| formula | system | functional | remark | initial-state chemical shift of the In 1s binding energy from its mean in the defect-free film [eV] | change in the atom's initial-state In 1s binding energy on introducing the defect [eV] |
|---|---|---|---|---|---|
| amorphous 1:3:2 indium-gallium-zinc oxide | In atom (bonded to 5 O; 3.26 Å from the defect) at interstitial H (charge -1; as H on metal; nearest metals In at 1.7 Å, Zn at 1.9 Å, Ga at 2.3 Å, Ga at 2.9 Å and In at 3.3 Å) | r2SCAN | not checked against measurements; a learned potential made the glass; usually not the lowest form at this charge; without the cell's charged background, about 0.2 eV higher per unit of positive charge; with the core hole its sign may differ | 0.11 | -0.04 |
| amorphous InGaZnO4 (cooled at 270 K/ps) | In atom (bonded to 5 O; 3.55 Å from the defect) at an O vacancy holding two H (charge +2; as one H on metal and a hydroxyl; the missing O was bonded to 1 In, 1 Ga and 2 Zn; nearest metals Ga at 1.8 Å, In at 2.1 Å, Zn at 2.4 Å, Zn at 2.5 Å and In at 3.5 Å) | r2SCAN | not checked against measurements; a learned potential made the glass; without the cell's charged background, about 0.2 eV higher per unit of positive charge; with the core hole its sign may differ | 0.43 | 0.10 |
| amorphous In-Ga-Zn oxide (In:Ga:Zn = 4:2:3) | In atom (with a share of the trapped electrons; neighbours O at 2.09, 2.19, 2.26 and 2.32 Å; nearest metal Ga at 2.65 Å; 1.73 Å from the defect) at an O vacancy (charge 0; the missing O was bonded to 1 In and 2 Ga; nearest metals Ga at 1.5 Å, In at 1.7 Å, Ga at 2.9 Å, In at 3.0 Å and Zn at 3.2 Å) | r2SCAN | not checked against measurements; a learned potential made the glass; with the core hole its sign may differ | 0.11 | 0.04 |
| amorphous In-Ga-Zn oxide (In:Ga:Zn = 2:2:1) | In atom (bonded to 6 O; to 5 O without the defect; 2.77 Å from the defect) at interstitial H (charge +1; as a hydroxyl; nearest metals Zn at 2.5 Å, Zn at 2.7 Å, Ga at 2.8 Å, In at 2.8 Å and In at 2.9 Å) | r2SCAN | not checked against measurements; a learned potential made the glass; without the cell's charged background, about 0.2 eV higher per unit of positive charge; with the core hole its sign may differ | 0.03 | 0.40 |
| In-Zn-O in the amorphous phase (In:Zn at. ratio 1:1) | In atom (bonded to 5 O; to 6 O without the defect; 2.29 Å from the defect) at an O vacancy holding two H (charge +2; as one H on metal and a hydroxyl; the missing O was bonded to 2 In and 1 Zn; nearest metals Zn at 1.9 Å, In at 2.0 Å, In at 2.3 Å, In at 3.2 Å and In at 3.4 Å) | r2SCAN | not checked against measurements; a learned potential made the glass; without the cell's charged background, about 0.2 eV higher per unit of positive charge; with the core hole its sign may differ | 0.48 | 0.46 |
| In-Ga-O in the amorphous phase (In:Ga at. ratio 1:1) | In atom (bonded to 7 O; to 6 O without the defect; 2.53 Å from the defect) at interstitial H (charge -1; as a hydroxyl; nearest metals Ga at 2.5 Å, Ga at 2.5 Å, Ga at 2.5 Å, In at 2.5 Å and Ga at 3.1 Å) | r2SCAN | not checked against measurements; a learned potential made the glass; metals trap two of the electrons, and in HSE06 such forms are almost never as stable as charge +1; includes a lasting rearrangement of the glass; without the cell's charged background, about 0.2 eV higher per unit of positive charge; with the core hole its sign may differ | 0.59 | 0.27 |
| In-Ga-O in the amorphous phase (In:Ga at. ratio 1:2) | In atom (bonded to 5 O and 1 H; to 5 O without the defect; 2.10 Å from the defect) at an O vacancy holding one H (charge -1; as H on metal; the missing O was bonded to 4 In; nearest metals In at 2.0 Å, In at 2.1 Å, In at 2.2 Å, In at 2.8 Å and Ga at 3.3 Å) | r2SCAN | not checked against measurements; a learned potential made the glass; metals trap two of the electrons, and in HSE06 such forms are almost never as stable as charge +1; without the cell's charged background, about 0.2 eV higher per unit of positive charge; with the core hole its sign may differ | -0.23 | -0.04 |
| amorphous In-Ga-Zn oxide (In:Ga:Zn = 4:1:1) | In atom (bonded to 4 O; 2.87 Å from the defect) at an O vacancy holding one H (charge -1; as H on metal; the missing O was bonded to 3 In and 1 Ga; nearest metals In at 2.2 Å, In at 2.2 Å, Ga at 2.6 Å, In at 2.9 Å and In at 3.0 Å) | r2SCAN | not checked against measurements; a learned potential made the glass; metals trap two of the electrons, and in HSE06 such forms are almost never as stable as charge +1; includes a lasting rearrangement of the glass; without the cell's charged background, about 0.2 eV higher per unit of positive charge; with the core hole its sign may differ | 0.66 | 0.21 |